DFT results

## wurtzite gallium(III) nitride, Ge$_{\mathrm{Ga}}$-Fe$_{\mathrm{Ga}}$ pair, charge 0, spin 2, about C1 symmetry, nucleus: Ga with 4 N at 1.92 to 1.96 Å, 3.15 Å from the atom with the most spin, the lower in isotropic coupling's size of 2 such
PBEsol on HSE06 geometries results
nuclear quadrupole coupling constant (NQCC) of gallium-69: -7.82 MHz
N↑ − N↓ in the atom's Voronoi cell: 0.013 electrons